First-principles data

At the DLPNO-CCSD(T)/CBS//B3LYP-D4 plus ωB97M-V/SMD solvation with no outer waters and a literature proton hydration energy level, the aqueous-phase conversion of [Zn(H2PO4)(H2O)5]⁺ to [Zn(HPO4)(H2O)5] with release of H⁺ (ligand, in any protonation state: phosphate) (remark: the same calculation in ωB97M-V/SMD missed its lab check; the method's mean absolute error on like measurements is 4.4 log units) shows a pKa (25 °C) of 5.5.

According to HISS, ruthenium on the aluminum site in sapphire (Al2O3) (overall spin moment 2 μB when the defect charge is -3, 1 μB when it is -4, metastable arrangement when it is -3) (remark: one charge is never the lowest (negative U); a lower electronic state was found; an unsure charge correction; such values missed their lab check) has a vertical defect-to-conduction-band transition energy, initial charge -4 of 3.85 eV and a vertical emission energy for radiative capture of a hole by the defect in charge state -4 of 5.59 eV.

At the r²SCAN+rVV10 level, a B atom (in BCl2; bonded to 2 Cl, and to 3 Mo of the surface) of the adsorbed product of the step BCl3 → BCl2* + Cl* on Mo(110) (clean surface) (adsorbate coverage of 0.89 per nm²) (remark: the product may have lower forms) shows a shortest B–Cl bond length of 1.85 angstrom, a distance from B to its farthest bonded Cl neighbor of 1.92 angstrom, a shortest B–Mo bond length to the surface of 2.20 angstrom, a d_max(B–Mo_surf) of 2.45 angstrom and a height relative to the topmost heavy atom of the surface before adsorption of 1.6 angstrom.

According to r²SCAN with half a core hole, an O atom (neighbours Ga at 1.84 Å (which has 4 O), Ga at 1.84 Å (4 O), Zn at 1.93 Å (4 O)) in low-density non-crystalline InGaZnO4 (mass density 5.53 g/cm³) (defect-free quenched configuration #3, spectral broadening 1 eV, measured ZnO peak used as the energy calibration standard) (remark: such values missed their lab check; a learned potential made the glass) has an O K-edge XANES onset energy at σ = 0.25 Mb of 532.70 eV, an O K-edge absorption centroid position in the 528–548 eV window of 539.34 eV, a location of the 1st of 4 maxima in the O K-edge absorption cross-section of 535.5 eV, an O K-edge absorption peak energy (2nd of 4 peaks) of 538.5 eV, an E_peak (O K-edge absorption, peak 3 of 4) of 541.8 eV and a 4th peak energy in O K-XANES (of 4 peaks) of 545.3 eV.

At the harmonic transition-state theory on rev-vdW-DF2 level, the decomposition of surface-bound RhCl2 to surface-bound RhCl and Cl on Rh(111) with 15.9 coadsorbed Si atoms per nm² (lateral cell area: 1.01 nm²) (remark: this method missed its lab check on clean surfaces' barriers; a bond is so stretched that an adsorbate may be little more than its pieces) shows a log10 of the rate constant of the forward reaction in s⁻¹ at 200 °C of 9.2, a log10 of the rate constant of the forward reaction in s⁻¹ at 300 °C of 9.8 and a log10 of the rate constant of the forward reaction in s⁻¹ at 400 °C of 10.2.

At the HSE06+rVV10 on r²SCAN+rVV10 geometries level, single Fe atom on suspended single-layer 1T-HfS2 with one V_S in the top face (remark: not checked against measurements; assumes that the spin changes freely) shows an activation energy for passing through the sheet from above, starting from the landing site of 1.87 eV and a through-sheet diffusion barrier from below, starting at the landing site of 1.76 eV.

According to r²SCAN, GaN (P63mc) with Zn on 2.78% of the Ga sites (1.2×10²¹ cm⁻³) (periodic array of neutral dopants, at the undoped r2SCAN lattice, no spin-orbit coupling) (remark: the same calculation in HSE06 missed its lab check) has a c-axis optical effective mass of the pure host with the Fermi level rigidly shifted to give the same hole density of 1.46 m₀ and a m_opt,⊥c of the pristine host under rigid-band hole doping to the same carrier concentration of 1.44 m₀.

At the HSE06 on r²SCAN geometries level, copper on the gallium sublattice at the As-core 30° Shockley partial dislocation in cubic GaAs [No. 216] (Burgers vector 1/6⟨112⟩, line along ⟨110⟩, glide plane (111), core structure: glide set, with its core atoms paired along the line, one defect per 16.0 Å of line) (remark: the same calculation in r2SCAN missed its lab check in Si) shows a binding energy to the dislocation in charge state 0 (positive = attractive) of 0.96 eV.

At the r²SCAN ΔSCF level, a Zn atom (with a share of the trapped electrons; neighbours O at 1.99 and 2.01 Å; nearest metal Ga at 2.41 Å; 2.21 Å from the defect) at an O vacancy holding one H (charge -1; as H on metal; the missing O was bonded to 2 Ga and 2 Zn; nearest metals Zn at 1.9 Å, Ga at 2.1 Å, Ga at 2.1 Å, Zn at 2.2 Å and Zn at 3.2 Å) in amorphous Ga-Zn oxide (Ga:Zn = 1:1) (remark: not checked against measurements; a learned potential made the glass; metals trap two of the electrons, and in HSE06 such forms are almost never as stable as charge +1; without the cell's charged background, about 0.2 eV higher per unit of positive charge) shows a ΔE_B(Zn 2p) with respect to the pristine-film Zn average of 0.26 eV.

According to r²SCAN+rVV10//rev-vdW-DF2, the AlF adsorbate on the Al/Rh-terminated RhAl(110) facet (remark: the same calculation in rev-vdW-DF2 missed its lab check) has an adsorption energy, with more negative values meaning stronger binding of -3.43 eV and a formation energy relative to Al(s), HF(g) and H2(g) of -2.97 eV.

According to HSE06, a vacancy of Hf in monoclinic HfO2 [P21/c] (charge -3, spin 1/2, about C1 symmetry, nucleus: O with 2 Hf at 1.91 to 1.95 Å, 2.85 Å from the atom with the most spin) (remark: this charge is never the stable one) has a local p-channel spin population (PAW-sphere projection) of 0.012 electrons.

At the r²SCAN+rVV10 level, the reaction SiMe3(NMe2) → SiMe3* + NMe2* (dissociative adsorption) on bare Cu(100) (1.01 nm² cell) shows a Bader net atomic charge on the reacting Si atom, transition state of 2.46 e and a Bader net atomic charge on the reacting N atom, transition state of -1.16 e.

According to ωB97M-V//r²SCAN+rVV10, the reaction Si-H* + SiCl4 → Si-Cl* + SiHCl3 on H/Si(100)-(2×1) at one H per dimer atom (slab cell with a surface area of 1.18 nm²) (remark: r2SCAN+rVV10 missed its lab check on barriers) has an activation barrier relative to the adsorbed state of 1.77 eV and a transition-state energy relative to the separated reactants of 1.37 eV.

According to PBEsol on r²SCAN+rVV10 geometries, perovskite SrTiO3 with 1 Ti replaced by Ta and 1 O by N in a supercell of 8 formula units (most favorable arrangement found, cell and ions relaxed, space group P1, referred to pseudo-cubic axes a ≤ b ≤ c) (remark: not checked against measurements) has an average nitrogen Born charge along a of -2.29 e, a mean nitrogen dynamical effective charge along the b axis of -2.28 e and a mean nitrogen Born dynamical charge along c of -7.38 e.

According to LAK on r²SCAN geometries, a Ga atom (bonded to 4 O; 3.78 Å from the defect) at an O vacancy holding one H (charge +1; as H on metal; the missing O was bonded to 2 Ga and 2 Zn; nearest metals Ga at 1.8 Å, Zn at 2.1 Å, Ga at 2.4 Å, Zn at 2.6 Å and Ga at 3.4 Å) in amorphous Ga-Zn oxide (Ga:Zn = 2:1) (remark: such values missed their lab check; a learned potential made the glass) has a ⁷¹Ga quadrupolar coupling constant C_Q of 28.4 MHz.

At the r²SCAN with half a core hole level, an O atom (neighbours In at 2.05 Å (which has 4 O), In at 2.25 Å (6 O), In at 2.27 Å (6 O), Zn at 2.28 Å (4 O); 1.96 Å from the defect) at an O vacancy (charge +2; the missing O was bonded to 1 In and 3 Zn; nearest metals Zn at 1.9 Å, Zn at 2.1 Å, In at 2.2 Å, Zn at 2.5 Å and Zn at 3.6 Å) in amorphous oxide with a metal composition of In:Ga:Zn = 1:1:4 (spectral broadening 1 eV, measured ZnO peak used as the energy calibration standard) (remark: not checked against measurements; a learned potential made the glass) shows a X-ray absorption cross-section σ at O K-edge peak 1 of 3 of 1.09 Mb, an O K-edge XAS intensity at the top of peak 2 of 3 (as a cross section) of 1.11 Mb and a peak absorption cross section σ_peak at the oxygen K edge (3rd peak out of 3) of 0.80 Mb.